r2SCAN on HSE06 geometries gives Re_{Si} in 4H-carborundum (4H polytype, charge +2, spin 1/2, on the quasi-cubic site of Si, about C1 symmetry, nucleus: Si with 4 C at 1.86 to 1.93 Å, 3.11 Å from the atom with the most spin) an atomic spin population (Voronoi partitioning) of 0.015 electrons.